DFT results

r²SCAN+rVV10 run on monoclinic MnFe₂Pt₈(001) slab (#12), thickness t = 11.8 Å finished: work function Φ = 4.95 eV
BEEF-vdW run on MgFe4Sn6 (I-42m), (001) surface, 9.5 Å film finished: work function Φ = 4.61 eV
r2SCAN meta-GGA run on rhombohedral MgNi₄P₂(112̄0) slab (#166), thickness t = 9.4 Å finished: work function Φ = 4.70 eV
r²SCAN+rVV10 run on monoclinic VPd₂NiGe₂(100) slab (#11), thickness t = 18.6 Å finished: work function Φ = 4.68 eV
HISS run on hexagonal Cu₃Sn(101̄0) slab (#194), thickness t = 14.3 Å (remark: doubtful: the k-mesh, or the interpolation on it, may be too coarse) finished: work function Φ = 4.50 eV
DFT (PBEsol) run on cubic CaMgGa₂(110) slab (#225), thickness t = 7.3 Å finished: work function Φ = 3.67 eV
DFT (PBEsol) run on ZrAuCu, (100) film, about 8 Å thick, with Pt for the outermost Au finished: work function Φ = 4.08 eV
optB88-vdW run on cubic Sr₂Ca₆Ir(111) slab (#225), thickness t = 19.5 Å finished: work function Φ = 1.54 eV
HSE06 hybrid DFT run on monoclinic Y₆GaTe₅(010) slab (#12), thickness t = 19.2 Å finished: work function Φ = 2.83 eV
DFT (PBEsol) run on calcium digermanide (CaGe₂), (112̄0)-oriented film, ~10 Å thick, outermost Ca replaced by Sr finished: work function Φ = 3.14 eV
r²SCAN+rVV10 run on Au2Cu3 (R-3m), (0001) surface, 14.3 Å film finished: work function Φ = 4.64 eV
r2SCAN meta-GGA run on tetragonal TiTaCo₂(110) slab (#123), thickness t = 6.0 Å finished: work function Φ = 4.35 eV
HSE06 hybrid DFT run on Au2AgCuIn (R3m), (11-20) surface, 7.4 Å film finished: work function Φ = 4.21 eV
DFT-LDA run on FeSb₂O₆, (100)-oriented film, slab thickness of about 9 Å finished: work function Φ = 6.14 eV
r2SCAN meta-GGA run on tetragonal Y₄NbN₅(110) slab (#79), thickness t = 10.6 Å finished: work function Φ = 2.22 eV
DFT (PBEsol) run on tetragonal CaZr₄Zn₅(101) slab (#123), thickness t = 9.9 Å finished: work function Φ = 3.76 eV